W2Mo2S7Se (Pm, no. 6)
functional: SevenNet-0 (machine-learned potential)
remark: doubtful: it includes the strain energy of another functional's geometry
formation energy per atom: -0.85 eV atom⁻¹